First-principles data

## TaWB2 [R-3m], neutral C interstitial, 28-atom cell
PBE results
largest displacement magnitude among host-lattice atoms: 0.386 Å